Calculated properties

Q: What does r²SCAN give for Ni2PtGa [I-4m2]?
A: The volume is 12.5 Å³ per atom.

Task: estimate the r²SCAN result for ScInS2 [C2/c].
Answer: ΔHf -1.51 eV atom⁻¹

Q: What does r2SCAN+U+rVV10 give for copper germanate [P-1]?
A: The ΔHf is -1.36 eV atom⁻¹.

Q: What does r2SCAN+U give for NiGa2O4 [P4122]?
A: The G-modulus is 93 GPa and the Young modulus is 244 GPa.

Q: What does r²SCAN give for Sr7Ru2O12 [Pbam]?
A: The calculated energy band gap is 1.59 eV.

Q: What does HSE06 give for Zr25O30SeS19 [C2]?
A: The ΔHf is -2.76 eV atom⁻¹.

Q: What does r²SCAN give for HfZrAl2C2N2 [R-3m]?
A: The volume is 12.2 Å³ per atom.

Task: estimate the HSE06 result for Ga2BAs3 [Cc].
Answer: calculated energy band gap 1.58 eV

Task: estimate the a learned potential, on slabs that it relaxed and DFT didn't result for Cs2ZrTe3O12 [P4332].
Answer: ⟨γ⟩_Wulff (MLIP-relaxed slabs, not DFT-relaxed) 1.26 J m⁻², surface area share of the dominant form in the equilibrium morphology (slabs relaxed by ML potential, not DFT) 86 %, flatness of the equilibrium crystal shape from slabs relaxed with a machine-learning potential rather than DFT 1, equilibrium crystal shape (ECS) elongation from MLFF-relaxed slabs without DFT relaxation 1 and sphericity of the equilibrium crystal shape from slabs relaxed with a machine-learning potential rather than DFT 0.96

Q: What does r²SCAN give for SrPtO3 [R-3]?
A: The net magnetization is 0.00 μ_B/atom.

Task: estimate the r²SCAN result for Hf2TaNbC4 [Imma].
Answer: B0 287 GPa

Q: What does HSE06+D3 give for Rb2Ag2TeS [Pmma]?
A: The volume is 27.2 Å³ per atom.

Q: What does HSE06 give for Sr2CaF6 [I4/mmm]?
A: The calculated lowest direct bandgap is 9.26 eV.

Q: What does r²SCAN give for the orthorhombic calcium titanate (100) surface?
A: The γ_surf is 1.13 J m⁻².

Task: estimate the r²SCAN result for NbCu2Hg6 [Immm].
Answer: density ρ 13.54 g cm⁻³, energy above the convex hull of competing phases 222 meV per atom, cohesive energy 1.67 eV atom⁻¹ and DOS at the Fermi level 0.40 per eV per atom

Task: estimate the r2SCAN+rVV10 result for the Li2Te·2H2O (010) surface [Cmmm].
Answer: γ_surf 0.39 J m⁻²

Task: estimate the r2SCAN+U result for CaFeMoSb2(PO4)6 [R3].
Answer: ΔHf -2.33 eV atom⁻¹

Q: What does r2SCAN+rVV10 give for GeSi2Te4SeS [I212121]?
A: The ΔHf is -0.21 eV atom⁻¹.

Q: What does r²SCAN give for the rhenium dioxide (023) surface [Pbcn]?
A: The γ_surf is 2.03 J m⁻².

Q: What does HSE06+D3 give for In2O(NH)(OH)Cl [P21]?
A: The calculated energy band gap is 2.77 eV.

Task: estimate the r2SCAN+rVV10 result for Sr16Ge3As2Te7 [P1].
Answer: energy above the convex hull of competing phases 29 meV per atom

Q: What does r²SCAN give for Ag3TaTe3Se [Cmc21]?
A: The calculated lowest direct bandgap is 1.70 eV.

Q: What does HSE06 give for Ag4Si5O12 [I-4]?
A: The calculated lowest direct bandgap is 4.34 eV.

Task: estimate the r²SCAN result for vanadium monosulfide [P1].
Answer: density ρ 4.26 g cm⁻³, energy above the convex hull of competing phases 263 meV per atom and cohesive energy 4.87 eV atom⁻¹
As measured, VS (hexagonal, P63/mmc) has a density of 4.89 g/cm³ (theoretical density).

Task: estimate the r²SCAN result for ScTi8O6 [P2/c].
Answer: B0 177 GPa

Task: estimate the r²SCAN result for the Ta2MnCo3 (0001) surface [R-3m].
Answer: γ_surf 2.64 J m⁻²

Q: What does RPBE give for the Sc8ThN9 (110) surface [I4/mmm]?
A: The Ead of O using RPBE is -0.55 eV.

Task: estimate the HSE06+D3 result for LuGeSe3 [R-3].
Answer: ΔHf -1.17 eV atom⁻¹

Task: estimate the r2SCAN+U result for SrCuMg30O32 [P4/mmm].
Answer: B0 162 GPa

Q: What does r²SCAN give for KAlTiGeO6 [C2]?
A: The ΔHf is -2.64 eV atom⁻¹.

Task: estimate the HSE06+D3 result for CuSbAs2 [I-42d].
Answer: volume 23.1 Å³ per atom

Q: What does HSE06 with spin-orbit coupling give for Mg2CdTe3 [Cc]?
A: The HSE06 Rashba fraction of the CBM spin texture is 0.00 %, the valley splitting at the valence band maximum (HSE06) is 0.000 meV and the difference between the minimum direct gap and the fundamental gap (HSE06+SOC) is 0.00 eV.